| Formula | Symmetry | System | Method | Wavenumber of the lowest-lying optical phonon at the Brillouin zone centre (negative if imaginary) [cm-1] |
|---|---|---|---|---|
| AISe (AgInSe$_2$) | P3m1 | - | PET-OMat-S (machine-learned potential) | 32.32 |
| Cu$_2$CrS$_4$ | P$\bar{4}$2m | (001)-plane biaxial strain: -2% | rVV10 | 90.21 |